Computed values

Task: estimate the LAK on r²SCAN geometries result for a Ga atom (bonded to 5 O at 1.84 to 2.12 Å) in amorphous In-Ga-Zn-O (In:Ga:Zn = 1:4:1) (defect-free, quenched sample 6) (remark: such values missed their lab check; a learned potential made the glass; the sign means little, as η is near 1).
Answer: ⁷¹Ga quadrupolar coupling constant C_Q 16.3 MHz

Task: estimate the LAK on r²SCAN geometries result for a Ga atom (bonded to 4 O; 3.36 Å from the defect) at an O vacancy (charge 0; the missing O was bonded to 3 Ga; nearest metals Ga at 1.4 Å, Ga at 1.6 Å, Ga at 2.8 Å, Ga at 3.2 Å and Ga at 3.4 Å) in amorphous In-Ga oxide (In:Ga = 1:5) (remark: such values missed their lab check; a learned potential made the glass).
Answer: ⁷¹Ga quadrupolar coupling constant C_Q -14.2 MHz